Simulation summary

Within SevenNet-0 (machine-learned potential), Hf$_{4}$Ni (space group I4/m) (at 6 GPa) is found to have a minimum optical phonon frequency ω$_{min}$ at the Γ point (imaginary modes negative) of 47.15 cm^-1.

NiPt5Fe2 (space group I4/mmm) (-3.6% biaxial strain in the (001) plane, other dimensions held) was studied in r²SCAN, where its minimum optical phonon frequency ω$_{min}$ at the Γ point (imaginary modes negative) equals 69.40 cm^-1.

Ga3AlN2P2 (space group Cm) (+0.75% uniaxial strain along [010]) was studied in PET-OMat-S+D3(BJ) (machine-learned potential), where its minimum optical phonon frequency ω$_{min}$ at the Γ point (imaginary modes negative) equals 82.42 cm^-1.

Within GGA-PBEsol, LiRhO$_{2}$ (space group R3m) is found to have a minimum optical phonon frequency ω$_{min}$ at the Γ point (imaginary modes negative) of 91.48 cm^-1.

Mg4SbPN6 (space group Cm) was studied in r²SCAN, where its minimum optical phonon frequency ω$_{min}$ at the Γ point (imaginary modes negative) equals 184.8 cm^-1, its direction-averaged optical dielectric constant equals 4.450 and its long-wavelength index of refraction (isotropic average) equals 2.110.

VRu$_{2}$Si (space group Fm$\bar{3}$m) (at 10 GPa) was studied in LDA (remark: not the ground state), where its minimum optical phonon frequency ω$_{min}$ at the Γ point (imaginary modes negative) equals 246.7 cm^-1.

Within EAM (force field), Ti$_{3}$Co$_{2}$Ag$_{3}$ (space group P$\bar{6}$2m) is found to have a minimum optical phonon frequency ω$_{min}$ at the Γ point (imaginary modes negative) of 58.00 cm^-1.

Within MACE-MPA-0 (machine-learned potential), MnNi$_{2}$CuN (space group P4/mmm) (remark: not the ground state) is found to have a minimum optical phonon frequency ω$_{min}$ at the Γ point (imaginary modes negative) of 97.01 cm^-1.

Within PET-OMat-S (machine-learned potential), CrFe$_{4}$ (space group I4/mmm) is found to have a minimum optical phonon frequency ω$_{min}$ at the Γ point (imaginary modes negative) of 161.1 cm^-1.

Within GGA-PBEsol, Ta3Ir4Cu (space group Pmmm) is found to have a minimum optical phonon frequency ω$_{min}$ at the Γ point (imaginary modes negative) of 74.24 cm^-1.

Within r²SCAN, Lu$_{4}$InGaN$_{6}$ (space group P2/m) is found to have a minimum optical phonon frequency ω$_{min}$ at the Γ point (imaginary modes negative) of 21.21 cm^-1.

Within LDA, PNO (space group Cc) is found to have a minimum optical phonon frequency ω$_{min}$ at the Γ point (imaginary modes negative) of 238.4 cm^-1.

GaGeTe (space group C2/m) (+2.25% uniaxial strain along [100]) was studied in LDA (remark: doubtful: differences from other cells or methods may come from unequal k-meshes, smearings or other settings), where its minimum optical phonon frequency ω$_{min}$ at the Γ point (imaginary modes negative) equals 39.53 cm^-1.

Within GGA-PBEsol, AgIn2AsS2 (space group I-4m2) is found to have a minimum optical phonon frequency ω$_{min}$ at the Γ point (imaginary modes negative) of 37.26 cm^-1, an average κ$_{L}$ at 300 K of 2.191 W/(m K), a phonon thermal conductivity κ$_{ph}$ in the plane normal to c at 300 K of 2.692 W/(m K) and a mean κ$_{lat}$ of the monoisotopic crystal at T = 300 K of 2.196 W/(m K).

BeZn$_{3}$Te$_{4}$ (space group P$\bar{4}$3m) (-1.5% biaxial strain in the (001) plane) was studied in GGA-PBEsol (remark: doubtful: two programs disagree under PBEsol), where its minimum optical phonon frequency ω$_{min}$ at the Γ point (imaginary modes negative) equals 45.24 cm^-1.

Within MACE-MPA-0 (machine-learned potential), Ag2PbSe2O8 (space group R-3m) is found to have a minimum optical phonon frequency ω$_{min}$ at the Γ point (imaginary modes negative) of -94.53 cm^-1.

RhGaBr$_{6}$ (space group C2) was studied in r2SCAN+D3(BJ), where its minimum optical phonon frequency ω$_{min}$ at the Γ point (imaginary modes negative) equals 73.00 cm^-1.

TaTi3Sb2P2 (space group P3m1) (on the lattice of ZrTi3Sb2P2) was studied in r²SCAN, where its minimum optical phonon frequency ω$_{min}$ at the Γ point (imaginary modes negative) equals 85.20 cm^-1.

Sc$_{2}$Ni$_{2}$Si (space group Immm) (-2.25% biaxial strain in the (001) plane, other dimensions held) was studied in HSE, where its minimum optical phonon frequency ω$_{min}$ at the Γ point (imaginary modes negative) equals 173.5 cm^-1.

Within r²SCAN, SrAg$_{2}$SiS$_{4}$ (space group I222) is found to have a minimum optical phonon frequency ω$_{min}$ at the Γ point (imaginary modes negative) of 46.12 cm^-1, a direction-averaged optical dielectric constant of 5.736 and a long-wavelength index of refraction (isotropic average) of 2.395.

famatinite Cu$_{3}$SbS$_{4}$ (space group I$\bar{4}$2m) (+1.6% biaxial strain in the (100) plane) was studied in r²SCAN, where its minimum optical phonon frequency ω$_{min}$ at the Γ point (imaginary modes negative) equals 73.75 cm^-1.

Within HSE, Mg$_{2}$Cd$_{4}$S$_{3}$Se$_{3}$ (space group Cm) is found to have a minimum optical phonon frequency ω$_{min}$ at the Γ point (imaginary modes negative) of 46.93 cm^-1.

Within GGA-PBEsol, Ta$_{2}$CrFe (space group Fm$\bar{3}$m) (+1% biaxial strain in the (001) plane) is found to have a minimum optical phonon frequency ω$_{min}$ at the Γ point (imaginary modes negative) of 164.0 cm^-1.

Ge3Si2C (space group P3m1) (-0.5% biaxial strain in the (10-10) plane) was studied in GGA-PBEsol, where its minimum optical phonon frequency ω$_{min}$ at the Γ point (imaginary modes negative) equals 67.18 cm^-1.

Within GGA-PBEsol, Ga$_{2}$S$_{2}$Te (space group I4$_{1}$md) (+0.75% biaxial strain in the (110) plane) is found to have a minimum optical phonon frequency ω$_{min}$ at the Γ point (imaginary modes negative) of 45.86 cm^-1, a direction-averaged optical dielectric constant of 6.735 and a long-wavelength index of refraction (isotropic average) of 2.595.

AgInSiS$_{4}$ (space group I$\bar{4}$) was studied in r²SCAN, where its minimum optical phonon frequency ω$_{min}$ at the Γ point (imaginary modes negative) equals 53.85 cm^-1, its average κ$_{L}$ at 300 K equals 2.269 W/(m K), its phonon thermal conductivity κ$_{ph}$ in the plane normal to c at 300 K equals 2.299 W/(m K), its c-axis lattice thermal conductivity at 300 K equals 2.209 W/(m K) and its mean κ$_{lat}$ of the monoisotopic crystal at T = 300 K equals 2.285 W/(m K).

Within HISS, YNbO4 (space group P2/c) (+1.2% uniaxial strain along [100]) is found to have a minimum optical phonon frequency ω$_{min}$ at the Γ point (imaginary modes negative) of 146.4 cm^-1.

Ca$_{2}$RhNiZn (space group Imm2) (at 3 GPa) was studied in PET-OMat-S (machine-learned potential), where its minimum optical phonon frequency ω$_{min}$ at the Γ point (imaginary modes negative) equals 112.0 cm^-1.

Li$_{2}$TaNbO$_{6}$ (space group Imm2) was studied in r²SCAN, where its minimum optical phonon frequency ω$_{min}$ at the Γ point (imaginary modes negative) equals -140.3 cm^-1, its direction-averaged optical dielectric constant equals 4.266 and its long-wavelength index of refraction (isotropic average) equals 2.065.

Sc3Te2Se (space group P-3m1) (-4.5% uniaxial strain along [0001]) was studied in r²SCAN, where its minimum optical phonon frequency ω$_{min}$ at the Γ point (imaginary modes negative) equals 101.9 cm^-1.

Within MACE-MPA-0 (machine-learned potential), Sc$_{6}$Cr$_{2}$InS$_{3}$ (space group C2/m) (remark: not the ground state) is found to have a minimum optical phonon frequency ω$_{min}$ at the Γ point (imaginary modes negative) of 30.05 cm^-1.

Within HSE, IrRhAgGa (space group F$\bar{4}$3m) (on the lattice of IrRhZnGa) is found to have a minimum optical phonon frequency ω$_{min}$ at the Γ point (imaginary modes negative) of 168.3 cm^-1.